[PBE0-D3(BJ)//ωB97X-D3(BJ)] the gas-phase dissociative electron attachment e⁻ + Si(OMe)3(OPh) → Si(OMe)2(OPh)⁻ + OCH3 (remark: not checked against measurements): thermochemical threshold energy at 0 K = 3.28 eV
[DFT (PBEsol)] (0001)-oriented α-Al2O3 with a hydroxylated surface (15.3 bridging OH sites/nm²), band of the rock of CH3 bonded to Si (mixed with the bend of OH bonded to two Al; the highest in wavenumber of 3 such; 4 modes per cell) at the reacting site after the step O-H* + SiMe3(NMe2) → O-SiMe3* + HNMe2, 1.4 nm² supercell (remark: not checked against measurements; the product may have lower forms; rough, from few k-points): infrared intensity (per cell, summed over both in-plane directions) = 220 km/mol